First-principles data

Formula  Case  Functional  Remark  Result
barium and niobium co-doped tetragonal-phase Hf0.5Zr0.5O2 (P42/nmc), at 6.25% and 12.5% of cation sites, respectively  cell and ions relaxed to zero stress, single Hf13Zr13Nb4Ba2O64 SQS cell  HSE  not checked against measurements; the tetragonal cell is distorted, and is tetragonal only on average  computed band gap (counting any defect levels) 4.74 eV
anatase cell of 16 TiO2 units with indium replacing 1 of the titanium atoms and 1 Li in the interstices  relaxed to zero stress, lowest-energy configuration sampled, SG P1  GGA-PBEsol  not checked against measurements; functionals give different space groups  computed band gap 2.07 eV
polar Pca2₁ phase of HfO2 with 6.25 cat.% Ca and 12.5 cat.% Nb  cell and ions relaxed to zero stress, single Hf26Nb4Ca2O64 SQS cell  LDA  not checked against measurements  computed band gap (counting any defect levels) 3.05 eV
single GaS sheet on a polar monolayer Ga2Te3 substrate of the α-In2Se3 structure type  2×2 top layer, 30° interlayer rotation, √3×√3 polar bottom layer strained to fit, its intrinsic dipole pointing to GaS above its fourfold side  rev-vdW-DF2  not checked against measurements  computed band gap 0.21 eV
rock salt Al0.67Sc0.33N with P on 4.17% of the anion sites  cell and ions relaxed to zero stress, single Al32Sc16P2N46 SQS cell  GGA-PBEsol  the same calculation in HSE06 missed its lab check  computed band gap (counting any defect levels) 0.81 eV
polar orthorhombic (Pca21) ZrO2 with Be on 3.12% of the cation sites and compensating vacancies on 1.56% of the O sites  lattice-matched to the polar phase's (111) plane under +2% biaxial strain, own minimum-energy orientation, cation disorder from a single Zr31BeO63 SQS  GGA-PBEsol  not checked against measurements  computed band gap (counting any defect levels) 3.70 eV
polar orthorhombic (Pca21) Hf0.5Zr0.5O2 with Y on 12.5% of the cation sites and F on 6.25% of the anion sites  stress-free, one quasi-random Hf14Zr14Y4O60F4 cell, uniform polarization reversal through the tetragonal structure  HSE06 on r²SCAN+rVV10 geometries  the tetragonal structure is distorted  computed band gap (at the transition state) 5.87 eV
antipolar orthorhombic (Pbca) ZrO2 with La on 12.5% of the cation sites and Mo on 6.25% of the cation sites  stress-free, one quasi-random Zr26La4Mo2O64 cell  r²SCAN  not checked against measurements  computed band gap (counting any defect levels) 2.15 eV
Na/In co-substituted wurtzite ZnO with cation-site fractions of 16.7% Na and 16.7% In  cell and ions relaxed to zero stress, single Zn32Na8In8O48 SQS cell  HSE  this method missed its lab check  computed band gap (counting any defect levels) 1.52 eV
O-deficient, Ba-doped monoclinic HfO2 (P21/c), 6.25% of cation sites holding Ba and 3.12% of O sites empty for charge neutrality  lattice-matched to the polar phase's (111) plane under +2% biaxial strain, own minimum-energy orientation, cation disorder from a single Hf30Ba2O62 SQS  r²SCAN+rVV10  not checked against measurements; the monoclinic phase is strongly distorted  computed band gap (counting any defect levels) 4.48 eV
NaCl-type ZnS with Mg substituting 8.33% of the cations  cell and ions relaxed to zero stress, single Zn44Mg4S48 SQS cell  HSE06 on r²SCAN+rVV10 geometries  this method missed its lab check  computed band gap (counting any defect levels) 1.28 eV
head-to-tail 90° (011) wall in oIII-phase (Pca21) Hf0.5Zr0.5O2  a twin that exchanges b and c, by the operation (a,c,b), cations ordered in planes that alternate along a  r²SCAN+rVV10  not checked against measurements  computed band gap (of a single domain, on the supercell's k-mesh) 4.59 eV; computed band gap (with the walls, on the supercell's k-mesh) 4.53 eV; valence band edge relative to the single-domain value 0.05 eV; change in conduction band minimum from the single-domain value -0.01 eV; size of the potential step across the wall 0.20 eV
rock salt AlN with Mg on 6.25% of the cation sites and Mo on 2.08% of the cation sites  stress-free, one quasi-random Al44Mg3MoN48 cell  LDA  the same calculation in HSE06 missed its lab check  computed band gap (counting any defect levels) 0.81 eV
layered hexagonal Al0.67Sc0.33N co-doped with 8.33 cat% Ca and 8.33 cat% Si, held flat  cell and ions relaxed to zero stress, single Al24Sc16Si4Ca4N48 SQS cell  GGA-PBEsol  the same calculation in HSE06 missed its lab check  computed band gap (counting any defect levels) 1.36 eV
layered hexagonal (held flat) Al0.75Sc0.25N with P on 4.17% of the anion sites  stress-free, one quasi-random Al36Sc12P2N46 cell  HSE06 on r²SCAN+rVV10 geometries  this method missed its lab check  computed band gap (counting any defect levels) 2.51 eV
(Al, W):HfO2, antipolar orthorhombic Pbca, Al/(all cations) = 12.5%, W/(all cations) = 6.25%  cell and ions relaxed to zero stress, single Hf26Al4W2O64 SQS cell  LDA  not checked against measurements  computed band gap (counting any defect levels) 2.27 eV